Simulation summary

Crystal, System, Method, Remark, eQV_zz/h at the ⁴⁵Sc nucleus [MHz]
wurtzite AlN, "Sc_Al–H_i complex, charge 0, spin 1/2, about Cs symmetry, nucleus: Sc with 1 H at 2.03 Å and 4 N at 2.05 to 2.11 Å, part of the defect, 2.03 Å from the atom with the most spin", r²SCAN on HSE06 geometries, not checked against measurements; this charge is never the stable one, -16.2